Relaxed structures from a DFT study of Na on Cd's site at the Te core of the Frank partial of interstitial type in CdTe (F-43m)

They can include metastable forms and reference structures, such as a clean host or a free molecule. Learned potentials proposed many of the starting structures, and made any amorphous part.

The defect in the dipole's cell (Cd311NaTe312, net moment 1 μB), relaxed in r2SCAN:
624
Lattice="24.1519 -24.6526 0.0031 23.9229 24.6526 -0.1369 0 0 18.5481" pbc="T T T"
Cd 41.629 2.278 -0.106
Te 25.323 3.314 -0.052
Te 33.541 3.312 -0.07
Cd 28.045 4.232 -0.055
Cd 35.85 5.046 -0.068
Te 19.86 7.142 -0.053
Te 28.048 7.088 -0.089
Cd 22.587 8.013 -0.072
Te 22.664 10.862 -0.093
Cd 17.39 12.172 -0.071
Te 27.918 -15.622 -0.03
Cd 30.61 -14.778 -0.016
Te 30.621 -11.959 -0.027
Cd 33.39 -11.353 -0.036
Cd 25.299 -10.856 -0.033
Te 33.346 -8.5 -0.032
Cd 12.032 -8.185 0.011
Te 25.334 -8.015 -0.035
Cd 36.124 -7.957 -0.017
Cd 19.941 -7.186 -0.033
Cd 28.041 -7.118 -0.031
Te 36.069 -5.078 0.021
Te 28.098 -4.267 -0.03
Cd 30.841 -3.435 -0.022
Cd 22.664 -3.311 -0.039
Te 6.675 -2.287 -0.011
Te 30.859 -0.548 0.005
Cd 33.586 0.346 -0.017
Cd 25.384 0.463 -0.046
Te 17.032 3.344 0.039
Cd 19.775 4.266 -0.024
Te 11.845 8.488 0.03
Cd 14.677 8.747 -0.019
Te 14.614 11.618 -0.037
Te 12.149 -5.35 0.061
Cd 14.617 -3.898 0.146
Cd 17.221 0.402 0.13
Cd 11.8 5.72 0.294
Te 14.732 -0.992 0.873
Cd 37.721 1.984 1.071
Cd 40.481 -1.375 2.009
Na 12.457 0.901 1.96
Te 43.1 -2.344 2.108
Te 8.076 1.512 2.087
Cd 45.473 2.396 2.123
Cd 39.949 5.768 2.147
Cd 24.099 23.222 2.137
Te 40.222 -5.811 2.181
Cd 42.973 -5.15 2.164
Te 40.327 1.409 2.206
Cd 5.38 2.397 2.208
Cd 32.138 4.273 2.245
Te 37.389 4.518 2.231
Te 23.978 7.094 2.243
Te 32.102 7.176 2.206
Cd 26.683 8.022 2.231
Cd 34.557 8.672 2.154
Te 26.725 10.869 2.209
Te 18.627 11.067 2.249
Te 34.678 11.518 2.173
Cd 21.356 11.857 2.229
Cd 29.391 11.884 2.195
Te 21.39 14.694 2.2
Te 29.435 14.736 2.18
Cd 24.08 15.595 2.188
Cd 32.016 15.943 2.183
Cd 16.07 16.026 2.217
Te 24.076 18.427 2.161
Cd 26.726 19.408 2.162
Te 24.18 -23.26 2.261
Te 21.375 -19.44 2.289
Te 29.199 -19.446 2.275
Cd 24 -18.422 2.283
Te 16.002 -16.066 2.303
Te 31.921 -15.767 2.287
Te 23.952 -15.595 2.287
Cd 18.598 -14.898 2.29
Cd 26.613 -14.64 2.286
Te 34.676 -12.355 2.305
Te 18.64 -12.062 2.291
Cd 13.282 -11.787 2.319
Te 26.626 -11.809 2.289
Cd 21.258 -10.936 2.288
Cd 29.331 -10.946 2.293
Te 37.414 -9.057 2.295
Te 13.419 -8.948 2.337
Te 21.31 -8.085 2.288
Te 29.355 -8.108 2.291
Cd 15.977 -7.696 2.297
Cd 32.108 -7.373 2.287
Cd 23.982 -7.086 2.288
Te 8.145 -5.881 2.3
Te 16.167 -4.837 2.288
Te 32.132 -4.503 2.298
Te 24.032 -4.235 2.284
Cd 18.671 -3.416 2.295
Cd 26.741 -3.319 2.292
Te 2.812 -2.41 2.297
Te 10.775 -1.767 2.263
Cd 8.011 -1.322 2.261
Te 34.886 -0.888 2.346
Te 18.783 -0.536 2.296
Te 26.758 -0.464 2.29
Cd 29.484 0.431 2.321
Cd 21.43 0.522 2.287
Te 29.441 3.296 2.267
Te 21.211 3.362 2.288
Te 12.869 4.072 2.282
Cd 23.944 4.249 2.274
Cd 15.671 4.585 2.306
Cd 7.701 6.076 2.302
Te 15.823 7.493 2.294
Cd 18.577 8.208 2.273
Cd 13.333 12.729 2.286
Cd 10.683 -4.595 2.351
Cd 34.915 -3.828 2.357
Cd 10.534 9.476 2.363
Te 14.727 -0.976 3.687
Cd 37.062 0.022 3.997
Te 39.038 -2.051 4.338
Cd 14.65 -3.875 4.441
Cd 44.367 -1.415 4.437
Cd 25.467 -22.235 4.535
Cd 38.899 -4.838 4.5
Cd 17.221 0.44 4.459
Te 3.958 1.437 4.471
Te 44.268 1.393 4.453
Te 41.374 5.079 4.476
Te 35.956 7.908 4.474
Cd 30.727 8.104 4.527
Cd 38.485 9.261 4.49
Te 22.678 10.868 4.544
Te 30.762 10.977 4.512
Cd 25.369 11.794 4.528
Cd 33.294 12.319 4.496
Te 25.407 14.636 4.506
Te 17.357 14.997 4.537
Cd 28.067 15.627 4.499
Cd 20.1 15.702 4.517
Te 20.107 18.522 4.484
Te 28.055 18.464 4.479
Cd 22.788 19.412 4.483
Te 22.841 22.241 4.456
Te 25.286 -19.41 4.595
Cd 20.061 -18.518 4.612
Cd 27.928 -18.446 4.595
Te 19.992 -15.704 4.614
Te 27.918 -15.624 4.597
Cd 30.613 -14.788 4.597
Cd 22.626 -14.657 4.61
Te 14.69 -12.548 4.63
Te 30.623 -11.964 4.607
Te 22.624 -11.823 4.613
Cd 17.252 -11.277 4.628
Cd 33.385 -11.327 4.632
Cd 25.297 -10.854 4.61
Te 9.503 -9.491 4.631
Te 33.346 -8.482 4.613
Te 17.366 -8.428 4.635
Cd 12.025 -8.113 4.642
Te 25.334 -8.012 4.612
Cd 36.128 -7.951 4.619
Cd 19.947 -7.193 4.615
Cd 28.041 -7.116 4.612
Cd 6.733 -5.083 4.605
Te 20.007 -4.331 4.627
Te 28.097 -4.265 4.616
Cd 30.841 -3.437 4.618
Cd 22.675 -3.311 4.612
Te 6.75 -2.264 4.601
Cd 4.082 -1.378 4.603
Te 22.695 -0.455 4.636
Te 30.856 -0.549 4.65
Cd 33.582 0.347 4.626
Cd 25.403 0.466 4.628
Cd 9.018 2.325 4.628
Cd 41.616 2.279 4.556
Te 25.332 3.317 4.597
Te 33.541 3.313 4.57
Te 17.012 3.375 4.585
Cd 28.052 4.235 4.588
Cd 19.753 4.275 4.596
Te 9.008 5.127 4.595
Cd 35.847 5.052 4.571
Cd 11.828 5.455 4.564
Te 28.052 7.09 4.552
Te 19.885 7.152 4.582
Cd 22.606 8.017 4.565
Te 11.832 8.317 4.599
Cd 14.638 8.727 4.623
Te 14.592 11.601 4.601
Cd 17.368 12.164 4.563
Te 12.129 -5.269 4.67
Te 36.073 -5.071 4.661
Cd 11.084 -1.13 4.903
Te 11.722 1.623 5.247
Cd 37.705 1.989 5.674
Cd 40.473 -1.375 6.657
Te 40.217 -5.813 6.819
Cd 42.966 -5.151 6.806
Te 16.007 -4.641 6.814
Te 43.092 -2.344 6.757
Te 7.598 1.377 6.824
Cd 45.536 2.392 6.753
Cd 39.939 5.77 6.791
Te 32.104 7.178 6.847
Cd 34.559 8.678 6.796
Te 26.718 10.857 6.848
Te 34.686 11.525 6.812
Cd 29.384 11.868 6.832
Te 21.405 14.716 6.836
Te 29.422 14.719 6.818
Cd 24.096 15.606 6.826
Cd 32.002 15.918 6.808
Te 24.093 18.436 6.801
Cd 26.746 19.416 6.8
Cd 24.111 23.243 6.763
Te 24.254 -23.237 6.882
Te 21.379 -19.445 6.927
Te 29.204 -19.407 6.914
Cd 24.001 -18.425 6.913
Te 31.918 -15.757 6.911
Te 23.96 -15.598 6.925
Cd 18.594 -14.903 6.939
Cd 26.625 -14.648 6.921
Te 34.682 -12.418 6.923
Cd 13.287 -11.761 6.937
Te 26.627 -11.815 6.927
Cd 29.332 -10.953 6.926
Cd 21.259 -10.93 6.937
Te 37.409 -9.06 6.931
Te 13.433 -8.918 6.941
Te 21.304 -8.081 6.946
Te 29.358 -8.112 6.93
Cd 15.933 -7.51 6.896
Cd 32.109 -7.365 6.936
Cd 23.976 -7.086 6.934
Te 8.111 -5.913 6.932
Te 32.136 -4.496 6.94
Te 24.023 -4.235 6.944
Cd 18.572 -3.361 6.893
Cd 26.733 -3.323 6.939
Te 2.825 -2.4 6.911
Te 18.497 -0.484 6.854
Cd 21.203 0.482 6.893
Te 40.295 1.407 6.853
Cd 5.008 2.438 6.872
Te 21.164 3.341 6.914
Te 29.441 3.295 6.911
Cd 23.903 4.225 6.907
Cd 32.139 4.275 6.886
Te 37.384 4.51 6.869
Cd 7.74 6.091 6.915
Te 23.967 7.075 6.886
Te 15.895 7.543 6.917
Cd 26.671 8.008 6.87
Cd 18.629 8.264 6.901
Cd 10.556 9.383 6.914
Te 18.655 11.113 6.881
Cd 21.384 11.882 6.863
Cd 13.325 12.728 6.922
Cd 16.065 16.023 6.854
Te 15.997 -16.065 6.951
Te 18.644 -12.067 6.952
Cd 10.647 -4.643 7.025
Cd 34.919 -3.817 6.996
Cd 8.021 -1.419 6.981
Te 34.899 -0.876 6.985
Te 26.761 -0.469 6.957
Cd 29.484 0.43 6.97
Cd 15.846 4.582 6.956
Te 13.022 4.701 7.022
Te 10.715 -1.898 7.479
Te 11.867 1.758 8.003
Cd 37.058 0.035 8.669
Te 14.586 -0.949 8.785
Cd 9.223 2.402 8.843
Te 39.025 -2.055 8.98
Cd 38.897 -4.842 9.141
Cd 44.388 -1.417 9.074
Te 44.285 1.393 9.067
Te 41.381 5.079 9.11
Te 35.96 7.913 9.113
Cd 38.478 9.294 9.129
Cd 33.289 12.312 9.132
Te 25.404 14.63 9.147
Cd 28.065 15.619 9.14
Te 20.118 18.531 9.121
Te 28.054 18.454 9.124
Cd 22.8 19.421 9.118
Te 22.867 22.249 9.089
Cd 25.416 -22.23 9.245
Te 25.279 -19.406 9.234
Cd 27.92 -18.442 9.231
Te 27.927 -15.623 9.24
Cd 30.627 -14.789 9.235
Cd 22.63 -14.659 9.245
Te 30.627 -11.968 9.241
Cd 33.398 -11.364 9.243
Cd 17.226 -11.21 9.245
Cd 25.299 -10.857 9.247
Te 33.349 -8.509 9.244
Te 17.311 -8.354 9.227
Cd 19.907 -7.151 9.244
Cd 28.038 -7.121 9.248
Te 19.923 -4.286 9.236
Cd 14.658 -3.782 9.155
Cd 22.61 -3.304 9.243
Te 22.588 -0.447 9.232
Cd 17.061 0.359 9.227
Te 3.891 1.42 9.233
Cd 41.633 2.28 9.173
Te 25.305 3.306 9.23
Te 33.541 3.313 9.21
Cd 28.03 4.224 9.223
Cd 19.74 4.265 9.237
Cd 35.849 5.051 9.211
Te 9.055 5.177 9.214
Te 19.881 7.145 9.218
Te 28.042 7.081 9.191
Cd 22.6 8.012 9.207
Cd 30.718 8.097 9.166
Cd 14.674 8.75 9.22
Te 22.675 10.864 9.183
Te 30.758 10.971 9.151
Te 14.619 11.629 9.234
Cd 25.366 11.788 9.169
Cd 17.393 12.184 9.202
Te 17.369 15.015 9.175
Cd 20.114 15.713 9.156
Cd 20.067 -18.514 9.25
Te 19.995 -15.7 9.259
Te 14.674 -12.512 9.269
Te 22.626 -11.824 9.255
Te 9.498 -9.502 9.261
Cd 12.045 -8.188 9.282
Te 25.331 -8.015 9.253
Cd 36.125 -7.958 9.257
Te 12.216 -5.363 9.284
Cd 6.746 -5.131 9.276
Te 36.071 -5.079 9.296
Te 28.094 -4.269 9.259
Cd 30.837 -3.438 9.259
Te 6.674 -2.314 9.287
Cd 4.02 -1.396 9.254
Te 30.854 -0.551 9.294
Cd 33.579 0.347 9.264
Cd 25.317 0.454 9.25
Te 17.019 3.344 9.267
Te 11.844 8.496 9.292
Cd 11.853 5.702 9.407
Cd 37.724 1.988 10.353
Cd 40.476 -1.375 11.285
Cd 13.633 -0.998 11.308
Te 7.999 1.538 11.31
Cd 42.97 -5.151 11.442
Te 43.095 -2.344 11.385
Cd 45.475 2.391 11.405
Cd 39.951 5.781 11.423
Cd 34.553 8.678 11.431
Cd 32.033 15.948 11.447
Te 24.089 18.43 11.44
Cd 26.742 19.408 11.445
Cd 24.112 23.223 11.424
Te 24.183 -23.261 11.548
Te 29.197 -19.441 11.541
Te 40.221 -5.813 11.457
Te 15.987 -4.677 11.522
Cd 7.999 -1.249 11.513
Te 40.33 1.409 11.483
Cd 5.313 2.399 11.46
Te 29.429 3.29 11.545
Te 12.846 4.092 11.479
Cd 23.899 4.225 11.549
Cd 32.129 4.271 11.522
Te 37.393 4.524 11.507
Cd 15.626 4.576 11.511
Cd 7.707 6.077 11.508
Te 23.964 7.076 11.528
Te 32.099 7.175 11.485
Te 15.829 7.494 11.542
Cd 26.669 8.012 11.51
Cd 18.578 8.21 11.527
Te 26.725 10.862 11.487
Te 18.631 11.069 11.519
Te 34.679 11.525 11.455
Cd 21.36 11.859 11.5
Cd 29.39 11.885 11.469
Te 21.396 14.696 11.475
Te 29.447 14.739 11.455
Cd 24.086 15.597 11.464
Cd 16.069 16.024 11.493
Te 21.381 -19.445 11.565
Cd 24.006 -18.428 11.559
Te 16.002 -16.052 11.579
Te 31.923 -15.766 11.553
Te 23.96 -15.601 11.561
Cd 18.589 -14.861 11.569
Cd 26.621 -14.646 11.554
Te 34.679 -12.376 11.587
Te 18.62 -12.021 11.573
Cd 13.279 -11.761 11.598
Te 26.632 -11.815 11.562
Cd 29.337 -10.954 11.559
Cd 21.246 -10.913 11.564
Te 37.413 -9.061 11.57
Te 13.417 -8.92 11.625
Te 21.279 -8.062 11.565
Te 29.36 -8.116 11.563
Cd 15.926 -7.537 11.554
Cd 32.112 -7.38 11.561
Cd 23.959 -7.08 11.564
Te 8.212 -5.873 11.569
Cd 10.781 -4.603 11.583
Te 32.135 -4.51 11.572
Te 23.991 -4.228 11.564
Cd 34.916 -3.833 11.631
Cd 18.538 -3.38 11.567
Cd 26.708 -3.324 11.568
Te 2.827 -2.41 11.595
Te 10.841 -1.757 11.609
Te 34.885 -0.894 11.619
Te 18.494 -0.496 11.563
Te 26.719 -0.469 11.573
Cd 29.451 0.425 11.599
Cd 21.2 0.478 11.558
Te 21.161 3.337 11.557
Cd 10.543 9.446 11.627
Cd 13.332 12.725 11.552
Cd 37.058 0.021 13.268
Te 39.031 -2.053 13.612
Cd 44.365 -1.417 13.713
Te 44.272 1.391 13.735
Te 41.378 5.08 13.747
Cd 11.775 5.46 13.68
Te 35.959 7.916 13.747
Te 22.838 22.237 13.732
Cd 25.479 -22.247 13.823
Cd 38.897 -4.84 13.775
Te 3.972 1.426 13.764
Cd 41.621 2.28 13.832
Cd 8.934 2.374 13.806
Te 33.542 3.313 13.841
Te 16.966 3.371 13.847
Cd 35.847 5.058 13.843
Te 28.042 7.081 13.829
Cd 22.583 8.008 13.843
Cd 30.718 8.101 13.802
Cd 14.641 8.718 13.847
Cd 38.485 9.28 13.764
Te 22.67 10.86 13.819
Te 30.757 10.976 13.789
Cd 25.364 11.793 13.803
Cd 17.365 12.151 13.833
Cd 33.288 12.321 13.775
Te 25.416 14.637 13.78
Te 17.354 14.985 13.812
Cd 28.078 15.633 13.772
Cd 20.097 15.695 13.791
Te 20.107 18.515 13.759
Te 28.097 18.474 13.753
Cd 22.788 19.408 13.757
Te 25.294 -19.42 13.87
Cd 20.065 -18.515 13.882
Cd 27.932 -18.448 13.861
Te 19.995 -15.701 13.875
Te 27.919 -15.628 13.872
Cd 30.61 -14.784 13.853
Cd 22.63 -14.656 13.877
Te 14.691 -12.526 13.906
Te 30.624 -11.963 13.88
Te 22.625 -11.822 13.874
Cd 33.388 -11.335 13.903
Cd 17.227 -11.189 13.896
Cd 25.299 -10.857 13.876
Te 9.492 -9.487 13.914
Te 33.348 -8.49 13.889
Te 17.299 -8.332 13.905
Cd 12.011 -8.117 13.936
Te 25.332 -8.016 13.874
Cd 36.129 -7.957 13.894
Cd 19.906 -7.159 13.887
Cd 28.04 -7.122 13.879
Cd 6.788 -5.089 13.871
Te 36.073 -5.078 13.935
Te 19.921 -4.293 13.892
Te 28.094 -4.271 13.878
Cd 14.644 -3.886 13.889
Cd 30.837 -3.441 13.886
Cd 22.61 -3.307 13.884
Te 6.839 -2.26 13.877
Cd 4.15 -1.391 13.88
Te 14.55 -1.032 13.908
Te 30.853 -0.553 13.912
Te 22.58 -0.45 13.891
Cd 33.578 0.347 13.894
Cd 17.07 0.434 13.872
Cd 25.312 0.451 13.89
Te 25.305 3.304 13.868
Cd 28.03 4.224 13.861
Cd 19.723 4.259 13.863
Te 8.964 5.172 13.864
Te 19.856 7.136 13.854
Te 11.836 8.299 13.901
Te 14.588 11.587 13.873
Te 12.117 -5.274 13.981
Cd 11.469 -1.075 14.231
Te 11.689 1.783 14.166
Cd 37.705 1.993 14.938
Cd 40.47 -1.377 15.928
Te 43.087 -2.35 16.028
Cd 45.547 2.39 16.032
Cd 24.122 23.24 16.028
Te 40.214 -5.819 16.092
Cd 42.963 -5.156 16.078
Te 7.65 1.378 16.068
Te 40.292 1.405 16.123
Te 37.386 4.511 16.138
Cd 39.941 5.771 16.059
Te 32.105 7.178 16.118
Cd 26.662 8.01 16.144
Cd 34.559 8.681 16.069
Te 26.719 10.861 16.122
Te 34.687 11.529 16.088
Cd 21.352 11.852 16.134
Cd 29.385 11.885 16.106
Te 21.393 14.69 16.108
Te 29.441 14.74 16.094
Cd 24.085 15.593 16.095
Cd 16.063 16.017 16.128
Cd 32.017 15.969 16.091
Te 24.098 18.426 16.069
Cd 26.752 19.412 16.063
Te 24.267 -23.24 16.172
Te 21.386 -19.447 16.196
Te 29.197 -19.412 16.194
Cd 24.009 -18.429 16.185
Te 15.999 -16.064 16.217
Te 31.903 -15.722 16.195
Te 23.961 -15.601 16.193
Cd 18.594 -14.895 16.192
Cd 26.624 -14.648 16.193
Te 34.684 -12.423 16.203
Te 18.642 -12.059 16.187
Cd 13.288 -11.757 16.218
Te 26.626 -11.816 16.196
Cd 29.33 -10.953 16.198
Cd 21.26 -10.929 16.196
Te 37.407 -9.069 16.207
Te 13.433 -8.911 16.234
Te 21.302 -8.081 16.188
Te 29.358 -8.113 16.199
Cd 15.926 -7.484 16.242
Cd 32.107 -7.363 16.204
Cd 23.975 -7.087 16.193
Te 8.167 -5.85 16.223
Te 32.136 -4.496 16.208
Te 24.02 -4.237 16.183
Cd 18.551 -3.377 16.221
Cd 26.731 -3.326 16.197
Te 2.838 -2.402 16.167
Te 18.435 -0.49 16.24
Te 26.757 -0.472 16.186
Cd 29.482 0.429 16.226
Cd 21.165 0.472 16.21
Cd 5.039 2.431 16.155
Te 21.147 3.332 16.186
Te 29.44 3.293 16.177
Cd 23.893 4.219 16.182
Cd 32.138 4.275 16.155
Cd 15.9 4.525 16.239
Cd 7.705 6.141 16.174
Te 23.956 7.071 16.16
Te 15.801 7.47 16.193
Cd 18.572 8.203 16.172
Cd 10.541 9.382 16.199
Te 18.619 11.059 16.155
Cd 13.327 12.719 16.195
Te 15.965 -4.609 16.292
Cd 10.698 -4.516 16.32
Cd 34.92 -3.819 16.267
Cd 8.099 -1.421 16.267
Te 34.901 -0.878 16.251
Te 12.973 4.659 16.383
Te 10.82 -1.732 16.794
Te 11.957 2.084 16.895
Cd 37.061 0.034 17.931
Cd 9.098 2.492 18.131
Te 39.026 -2.056 18.254
Cd 44.387 -1.418 18.34
Te 44.282 1.391 18.337
Te 22.865 22.243 18.348
Cd 38.895 -4.844 18.413
Te 41.381 5.077 18.379
Te 35.96 7.906 18.383
Cd 30.723 8.102 18.435
Cd 38.482 9.277 18.4
Te 30.757 10.976 18.422
Cd 25.358 11.788 18.439
Cd 33.286 12.318 18.403
Te 25.4 14.63 18.418
Te 17.366 15.003 18.447
Cd 28.061 15.62 18.409
Cd 20.11 15.704 18.426
Te 20.116 18.523 18.391
Te 28.047 18.456 18.393
Cd 22.797 19.415 18.381
Cd 25.45 -22.229 18.527
Te 25.281 -19.405 18.512
Cd 20.068 -18.517 18.514
Cd 27.921 -18.441 18.516
Te 19.994 -15.703 18.514
Cd 22.628 -14.661 18.511
Te 14.68 -12.531 18.538
Te 22.627 -11.827 18.515
Cd 17.245 -11.268 18.509
Te 9.487 -9.493 18.544
Te 17.357 -8.417 18.498
Cd 6.727 -5.103 18.535
Te 19.99 -4.321 18.494
Cd 4.017 -1.389 18.513
Te 22.669 -0.453 18.471
Te 3.934 1.431 18.526
Te 9.03 5.233 18.495
